DFT results

r2SCAN with semicore states predicts that the 24 Ga atoms in amorphous In-Ga-Zn oxide (In:Ga:Zn = 3:2:1) (defect-free, quenched sample 8) (remark: such values missed their lab check; a learned potential made the glass) has a mean absolute ⁷¹Ga NQCC (C_Q) over all Ga nuclei of 16.0 MHz, an average absolute ⁷¹Ga NQCC (C_Q) across the 15 sites bonded to 4 O atoms of 17.4 MHz and an average absolute ⁷¹Ga NQCC (C_Q) across the 9 sites bonded to 5 O atoms of 13.6 MHz.